CdLa2MnO6 (space group R-3, rhombohedral) / DFT (PBEsol) / hole mass (harmonic mean over directions): 2.835 m_e / shear modulus (Hill average): 36.60 GPa / Young's modulus (Hill average): 101.3 GPa / elastic constant C11: 237.7 GPa / elastic constant C12: 127.0 GPa / elastic constant C13: 90.18 GPa
Ca2Sb2O7 (space group P21, monoclinic) / DFT (r2SCAN) (remark: doubtful) / hole mass (harmonic mean over directions): 2.571 m_e